First-principles data

We ran transition-state theory on ωB97M-V//r2SCAN+rVV10 on the reaction O-H* + Y(MeCp)3 → O-Y(MeCp)2* + MeCpH (Y(MeCp)3 = tris(methylcyclopentadienyl)yttrium) at a full inhibitor layer of aniline (bound by aniline + OH* → C6H6N* + H2O; 4.2 per nm²) on amorphous HfO2 surface with an OH density of 6.7 nm⁻² (1.19 nm² cell, gas at 10 Pa) (remark: not checked against measurements; a surface atom is drawn up, over an unknown barrier; from a constrained structure, not a true saddle; one patch of a glass that a learned potential made; the final products' energy is unknown; with estimated vibrations) and found that its log10 of the net rate per site in s⁻¹ at 150 °C, for this reaction in the absence of competing ones is -34.1, its log10 of the net rate per site in s⁻¹ at 250 °C, for this reaction in the absence of competing ones is -28.2 and its log10 of the net rate per site in s⁻¹ at 350 °C, for this reaction in the absence of competing ones is -24.2. When the reaction C5H9O2* → C4H9* + CO2 at a full inhibitor layer of pivalic acid (bound by tBuCOOH → C5H9O2* + ½ H2; 3.9 per nm²) on bare TiN(100) (1.78 nm² cell) is calculated with transition-state theory on rev-vdW-DF2//r2SCAN+rVV10 (remark: r2SCAN+rVV10 missed its lab check on layers' densities and losses; faster ways of decomposing weren't searched; from a constrained structure, not a true saddle; its electronic state is in doubt; the loss may only thin the layer; the path was followed in a higher electronic state; the saddle may be that of another motion; with estimated vibrations), the log10 of the net rate per site in s⁻¹ at 150 °C, for this reaction in the absence of competing ones is -23.9, the log10 of the net rate per site in s⁻¹ at 250 °C, for this reaction in the absence of competing ones is -16.8, the log10 of the net rate per site in s⁻¹ at 350 °C, for this reaction in the absence of competing ones is -12.0 and the log10 of the net rate per site in s⁻¹ at 450 °C, for this reaction in the absence of competing ones is -8.5. We ran transition-state theory on HSE06-D3(BJ)//r2SCAN+rVV10 on the reaction Si-H* + HfCp(NMe2)3 → Si-NMe2* + HfH(C5H5)(NMe2)2 (HfCp(NMe2)3 = (cyclopentadienyl)tris(dimethylamido)hafnium) on β-Si3N4(0001) surface terminated with 6.0 Si-H and 6.0 NH groups per nm² (1.50 nm² cell, gas at 10 Pa) (remark: r2SCAN+rVV10 missed its lab check on sticking probabilities; with estimated vibrations) and found that its log10 of the net rate per site in s⁻¹ at 150 °C, for this reaction in the absence of competing ones is -15.3, its log10 of the net rate per site in s⁻¹ at 250 °C, for this reaction in the absence of competing ones is -13.5, its log10 of the net rate per site in s⁻¹ at 350 °C, for this reaction in the absence of competing ones is -12.2 and its log10 of the net rate per site in s⁻¹ at 450 °C, for this reaction in the absence of competing ones is -11.3. When the reaction WOCl4 → WOCl3* + Cl* at a full inhibitor layer of (dimethylamino)trimethylsilane (bound by SiMe3(NMe2) → SiC5H14N* + ½ H2; 2.0 per nm²) on clean (110) surface of tungsten (1.48 nm² cell, gas at 10 Pa) is calculated with transition-state theory on r2SCAN+rVV10 (remark: not checked against measurements; from a constrained structure, not a true saddle; may include the layer's own decomposition; other bonds change too; with estimated vibrations), the log10 of the net rate per site in s⁻¹ at 250 °C, for this reaction in the absence of competing ones is 4.1, the log10 of the net rate per site in s⁻¹ at 400 °C, for this reaction in the absence of competing ones is 4.0 and the log10 of the net rate per site in s⁻¹ at 550 °C, for this reaction in the absence of competing ones is 4.0. When the reaction MoCl5 → MoCl4* + Cl* (opening one of the surface's Si-O bonds) on α-cristobalite SiO2(101) with 4.9 Cl per nm² (1.63 nm² cell, gas at 10 Pa) is calculated with transition-state theory on r2SCAN+rVV10 (remark: this method missed its lab check on sticking probabilities; a lower path may exist; the product can fall back, so it assumes a further step that takes 1 s; with estimated vibrations), the log10 of the net rate per site in s⁻¹ at 150 °C, for this reaction in the absence of competing ones is -35.8, the log10 of the net rate per site in s⁻¹ at 250 °C, for this reaction in the absence of competing ones is -29.2, the log10 of the net rate per site in s⁻¹ at 350 °C, for this reaction in the absence of competing ones is -25.3 and the log10 of the net rate per site in s⁻¹ at 450 °C, for this reaction in the absence of competing ones is -23.4. When the reaction [C7H8N]* + HfCl4 → Cl* + [C7H8N]HfCl3 at a full inhibitor layer of p-toluidine (bound by toluidine → C7H8N* + ½ H2; 4.0 per nm²), less one molecule per cell, on clean (111) surface of copper (1.48 nm² cell, gas at 10 Pa) is calculated with transition-state theory on rev-vdW-DF2//r2SCAN+rVV10 (remark: not checked against measurements; from a constrained structure, not a true saddle; the products lie above the transition state; the top may be a constrained point on the way into the layer; with estimated vibrations), the log10 of the net rate per site in s⁻¹ at 150 °C, for this reaction in the absence of competing ones is -3.4, the log10 of the net rate per site in s⁻¹ at 250 °C, for this reaction in the absence of competing ones is -2.7 and the log10 of the net rate per site in s⁻¹ at 350 °C, for this reaction in the absence of competing ones is -2.2. We ran transition-state theory on rev-vdW-DF2//r2SCAN+rVV10 on the reaction MoCl5 → MoCl4* + Cl* at a full inhibitor layer of trimethoxy(propyl)silane (bound by Si(nPr)(OMe)3 → SiC6H15O3* + ½ H2; 1.4 per nm²), less one molecule per cell, on clean (0001) surface of cobalt (1.47 nm² cell, gas at 10 Pa) (remark: not checked against measurements; an unconfirmed saddle; its electronic state is in doubt; other bonds change too; the product can fall back, so it assumes a further step that takes 1 s; with estimated vibrations) and found that its log10 of the net rate per site in s⁻¹ at 250 °C, for this reaction in the absence of competing ones is 4.1, its log10 of the net rate per site in s⁻¹ at 400 °C, for this reaction in the absence of competing ones is 3.9 and its log10 of the net rate per site in s⁻¹ at 550 °C, for this reaction in the absence of competing ones is 3.4. When the reaction HfCl4 → HfCl3* + Cl* at a full inhibitor layer of imidazole (bound by imidazole → C3H3N2* + ½ H2; 4.4 per nm²) on clean (0001) surface of ruthenium (1.57 nm² cell, gas at 10 Pa) is calculated with transition-state theory on r2SCAN+rVV10 (remark: not checked against measurements; the inhibitors move aside, over an unknown barrier; the product can fall back, so it assumes a further step that takes 1 s; with estimated vibrations), the log10 of the net rate per site in s⁻¹ at 150 °C, for this reaction in the absence of competing ones is -6.5, the log10 of the net rate per site in s⁻¹ at 250 °C, for this reaction in the absence of competing ones is -5.3 and the log10 of the net rate per site in s⁻¹ at 350 °C, for this reaction in the absence of competing ones is -5.2. When the reaction Si2H6 → SiH2(SiH3)* + H* on Ge(100)-(2×1), with one H on each dimer atom (1.28 nm² cell, gas at 10 Pa) is calculated with transition-state theory on r2SCAN+rVV10 (remark: this method missed its lab check on sticking probabilities; with estimated vibrations), the log10 of the net rate per site in s⁻¹ at 150 °C, for this reaction in the absence of competing ones is -17.6, the log10 of the net rate per site in s⁻¹ at 250 °C, for this reaction in the absence of competing ones is -13.9, the log10 of the net rate per site in s⁻¹ at 350 °C, for this reaction in the absence of competing ones is -11.4 and the log10 of the net rate per site in s⁻¹ at 450 °C, for this reaction in the absence of competing ones is -9.8. We ran transition-state theory on rev-vdW-DF2//r2SCAN+rVV10 on the reaction O-H* + MoO2(acac)2 → O-MoO2(acac)* + Hacac (MoO2(acac)2 = bis(acetylacetonato)dioxomolybdenum) at a full inhibitor layer of bis(dimethylamino)dimethylsilane (bound by SiMe2(NMe2)2 + H* → SiC4H12N* + C2H7N; 1.8 per nm²) on amorphous Al2O3 surface with an OH density of 7.2 nm⁻² (1.11 nm² cell, gas at 10 Pa) (remark: not checked against measurements; a higher saddle may lie on the way; an unconfirmed saddle; crowded by its periodic images; one patch of a glass that a learned potential made; the slab has a lower form; with estimated vibrations) and found that its log10 of the net rate per site in s⁻¹ at 150 °C, for this reaction in the absence of competing ones is -8.7, its log10 of the net rate per site in s⁻¹ at 250 °C, for this reaction in the absence of competing ones is -8.0 and its log10 of the net rate per site in s⁻¹ at 350 °C, for this reaction in the absence of competing ones is -7.4.